DFT results

Task: estimate the r2SCAN meta-GGA result for the (010) surface of ThZrTiO6 in Cm (7.8 Å film).
Answer: surface energy γ 1.0 J/m2

Task: estimate the r2SCAN meta-GGA result for a (001) slab of monoclinic IrNiO₄ in No. 13 (film thickness 10.0 Å).
Answer: surface energy γ 1.4 J/m2